Computed values

Crystal & System & Theory & Remark & σ$_{max}$ (total electron-impact ionization) [Å²] & Electron impact energy at maximum σ$_{ion}$ [eV] \\
\hline
gaseous WO2S & name: dioxosulfidotungsten & binary-encounter-Bethe (BEB) theory on Hartree-Fock orbitals with an ωB97M-V threshold & not checked against measurements; Hartree-Fock's electronic state may differ from DFT's & 10.2 & 78 \\
gaseous GaMe3(OMe2) & name: (dimethyl ether)trimethylgallium & binary-encounter-Bethe (BEB) theory on Hartree-Fock orbitals with an ωB97M-V threshold & not checked against measurements & 19.5 & 76 \\
gaseous AlHI2 & name: hydridodiiodoaluminium & binary-encounter-Bethe (BEB) theory on Hartree-Fock orbitals with an ωB97M-V threshold & not checked against measurements & 13.7 & 54 \\
gaseous Co(SiCl3)(CO)4 & name: tetracarbonyl(trichlorosilyl)cobalt & binary-encounter-Bethe (BEB) theory on Hartree-Fock orbitals with an ωB97M-V threshold & not checked against measurements; its ionization threshold is unsure; Hartree-Fock's electronic state may differ from DFT's & 22.9 & 90 \\
gaseous VCl3(OEt) & name: trichloro(ethoxo)vanadium & binary-encounter-Bethe (BEB) theory on Hartree-Fock orbitals with an ωB97M-V threshold & not checked against measurements; Hartree-Fock's electronic state may differ from DFT's & 18.0 & 78 \\
gaseous TeF2 & name: tellurium difluoride & binary-encounter-Bethe (BEB) theory on Hartree-Fock orbitals with an ωB97M-V threshold & not checked against measurements & 5.95 & 86 \\
gaseous MoSF2 & name: difluorosulfidomolybdenum & binary-encounter-Bethe (BEB) theory on Hartree-Fock orbitals with an ωB97M-V threshold & not checked against measurements; Hartree-Fock's electronic state may differ from DFT's & 8.92 & 88 \\
gaseous ZnMe(NEt2) & name: (diethylamido)(methyl)zinc & binary-encounter-Bethe (BEB) theory on Hartree-Fock orbitals with an ωB97M-V threshold & not checked against measurements & 18.9 & 77 \\
gaseous BMe2 & name: dimethylboron & binary-encounter-Bethe (BEB) theory on Hartree-Fock orbitals with an ωB97M-V threshold & not checked against measurements & 8.20 & 70 \\
gaseous AlCl(NiPr2) & name: chloro(diisopropylamido)aluminium & binary-encounter-Bethe (BEB) theory on Hartree-Fock orbitals with an ωB97M-V threshold & not checked against measurements & 23.7 & 72 \\
gaseous Ni(CO)2(thf) & name: dicarbonyl(tetrahydrofuran)nickel & binary-encounter-Bethe (BEB) theory on Hartree-Fock orbitals with an ωB97M-V threshold & not checked against measurements; its ionization threshold is unsure; Hartree-Fock's electronic state may differ from DFT's & 19.2 & 96 \\
gaseous Al(tBu)3 & name: tris(tert-butyl)aluminium & binary-encounter-Bethe (BEB) theory on Hartree-Fock orbitals with an ωB97M-V threshold & not checked against measurements & 35.6 & 72 \\
gaseous Fe(chd)(CO)2 & name: dicarbonyl(1,3-cyclohexadiene)iron & binary-encounter-Bethe (BEB) theory on Hartree-Fock orbitals with an ωB97M-V threshold & not checked against measurements; its ionization threshold is unsure; Hartree-Fock's electronic state may differ from DFT's; a ground state's spin is unsure & 21.5 & 87 \\
gaseous MgCl(NHtBu) & name: (tert-butylamido)chloromagnesium & binary-encounter-Bethe (BEB) theory on Hartree-Fock orbitals with an ωB97M-V threshold & not checked against measurements & 18.5 & 72 \\
gaseous RhHCl2 & name: dichlorohydridorhodium & binary-encounter-Bethe (BEB) theory on Hartree-Fock orbitals with an ωB97M-V threshold & not checked against measurements; Hartree-Fock's electronic state may differ from DFT's; a ground state's spin is unsure & 10.8 & 76 \\
gaseous GaCl2(OSiMe3) & name: dichloro(trimethylsiloxo)gallium & binary-encounter-Bethe (BEB) theory on Hartree-Fock orbitals with an ωB97M-V threshold & not checked against measurements & 21.1 & 76 \\